First-principles data

Calculations on monoclinic NaOH ((001)-plane biaxial strain: +2%) with PBEsol yield a distance from H to its farthest first-shell neighbor of 0.978 Å and an out-of-plane strain normal to (001) of -1.080 %.

With PBEsol, we obtain for TiMoH (titanium molybdenum hydride) [Amm2] ((001)-plane biaxial strain: -1.6%) a distance from H to its farthest first-shell neighbor of 1.821 Å and an out-of-plane strain normal to (001) of 1.321 %.